Calculated properties

formula, method, remark, result
amorphous Zr83Ga17 oxide, r2SCAN with HSE06's shift, a learned potential made the glass, calculated Tauc optical gap 5.131 eV; RI at 633 nm 2.157
a-Al2O3-P2O5-SiO2 (molar ratio 64.2:24.5:11.3), r2SCAN with HSE06's shift, a learned potential made the glass, calculated Tauc optical gap 6.493 eV; RI at 633 nm 1.592
amorphous MgO-doped SiO2 (16 mol% MgO), r2SCAN with HSE06's shift, a learned potential made the glass, calculated Tauc optical gap 6.941 eV; RI at 633 nm 1.488
a-B0.54Mg0.46O0.91N0.24, r2SCAN with HSE06's shift, a learned potential made the glass, calculated Tauc optical gap 5.672 eV; RI at 633 nm 1.666
amorphous Hf76La16Si8 oxynitride with 44% N, r2SCAN with HSE06's shift, a learned potential made the glass, calculated Tauc optical gap 3.528 eV; RI at 633 nm 2.338
amorphous La2O3-doped HfO2 (8.7 mol% La2O3), r2SCAN with HSE06's shift, a learned potential made the glass, calculated Tauc optical gap 5.474 eV; RI at 633 nm 2.082
a-Se53As24Te23, r2SCAN with HSE06's shift, "a learned potential made the glass; this method failed a lab check: Tauc gap, between like materials", calculated Tauc optical gap 1.042 eV
amorphous In55Si26W19 oxide, r2SCAN with HSE06's shift, a learned potential made the glass, calculated Tauc optical gap 4.006 eV; RI at 633 nm 1.880
a-Si0.71Al0.16B0.13O1.07N0.53, r2SCAN with HSE06's shift, a learned potential made the glass, calculated Tauc optical gap 5.243 eV; RI at 633 nm 1.690
amorphous Al73Sc27 oxide, r2SCAN with HSE06's shift, a learned potential made the glass, calculated Tauc optical gap 5.922 eV; RI at 633 nm 1.799
a-Ta2O5-WO3-SiO2 (molar ratio 36.1:32.7:31.3), r2SCAN with HSE06's shift, a learned potential made the glass, calculated Tauc optical gap 4.248 eV; RI at 633 nm 1.921
a-SiO2-MgO (molar ratio 73:27), r2SCAN with HSE06's shift, a learned potential made the glass, calculated Tauc optical gap 6.467 eV; RI at 633 nm 1.520
a-SiO2-B2O3-ZnO-P2O5 (molar ratio 65.9:14.4:14.4:5.4), r2SCAN with HSE06's shift, a learned potential made the glass, calculated Tauc optical gap 6.033 eV; RI at 633 nm 1.496
a-Al2O3-ZrO2-HfO2-SiO2 (molar ratio 43.9:31.7:15.8:8.6), r2SCAN with HSE06's shift, a learned potential made the glass, calculated Tauc optical gap 5.618 eV; RI at 633 nm 1.852
a-SnO2-Ga2O3-HfO2 (molar ratio 73.2:9.3:17.5), r2SCAN with HSE06's shift, a learned potential made the glass, calculated Tauc optical gap 2.717 eV; RI at 633 nm 2.053
amorphous Al70Si22Sr8 oxide, r2SCAN with HSE06's shift, a learned potential made the glass, calculated Tauc optical gap 5.805 eV; RI at 633 nm 1.623
a-As44S29Se27, r2SCAN with HSE06's shift, "a learned potential made the glass; this method failed a lab check: Tauc gap, between like materials", calculated Tauc optical gap 1.695 eV
amorphous ZrO2-doped Ta2O5 (9.5 mol% ZrO2), r2SCAN with HSE06's shift, a learned potential made the glass, calculated Tauc optical gap 4.679 eV; RI at 633 nm 2.125
amorphous Si62Ba33Sr5 oxynitride with 35% N, r2SCAN with HSE06's shift, a learned potential made the glass, calculated Tauc optical gap 4.490 eV; RI at 633 nm 1.788
amorphous Si52Al48 oxide, r2SCAN with HSE06's shift, a learned potential made the glass, calculated Tauc optical gap 6.229 eV; RI at 633 nm 1.548
a-Ta2O5-La2O3-TiO2 (molar ratio 45.8:20.8:33.3), r2SCAN with HSE06's shift, a learned potential made the glass, calculated Tauc optical gap 4.479 eV; RI at 633 nm 2.124
a-HfO2-SiO2-Sc2O3 (molar ratio 59.7:35.6:4.7), r2SCAN with HSE06's shift, a learned potential made the glass, calculated Tauc optical gap 5.763 eV; RI at 633 nm 1.907
a-ZrO2-Ta2O5 (molar ratio 83:17), r2SCAN with HSE06's shift, a learned potential made the glass, calculated Tauc optical gap 4.866 eV; RI at 633 nm 2.149
amorphous Ge21In20P12Se47, r2SCAN with HSE06's shift, "a learned potential made the glass; this method failed a lab check: Tauc gap, between like materials", calculated Tauc optical gap 1.014 eV
a-Al0.55Hf0.45O1.17N0.37, r2SCAN with HSE06's shift, a learned potential made the glass, calculated Tauc optical gap 4.117 eV; RI at 633 nm 2.044
a-SiO2-CaO (molar ratio 56:44), r2SCAN with HSE06's shift, a learned potential made the glass, calculated Tauc optical gap 6.341 eV; RI at 633 nm 1.601
a-Al2O3-SiO2-B2O3 (molar ratio 42.9:49.6:7.5), r2SCAN with HSE06's shift, a learned potential made the glass, calculated Tauc optical gap 6.217 eV; RI at 633 nm 1.575
a-Te79Ge15P6, r2SCAN with HSE06's shift, "a learned potential made the glass; this method failed a lab check: Tauc gap, between like materials", calculated Tauc optical gap 0.586 eV
a-Si0.88Al0.12O1.64N0.2, r2SCAN with HSE06's shift, a learned potential made the glass, calculated Tauc optical gap 6.348 eV; RI at 633 nm 1.547
amorphous Si94Y6 oxynitride with 78% N, r2SCAN with HSE06's shift, a learned potential made the glass, calculated Tauc optical gap 4.486 eV; RI at 633 nm 1.962
a-La2O3-Al2O3-HfO2 (molar ratio 53.6:28.2:18.2), r2SCAN with HSE06's shift, a learned potential made the glass, calculated Tauc optical gap 5.436 eV; RI at 633 nm 1.953
amorphous Al70Zr19Hf11 oxide, r2SCAN with HSE06's shift, a learned potential made the glass, calculated Tauc optical gap 5.592 eV; RI at 633 nm 1.851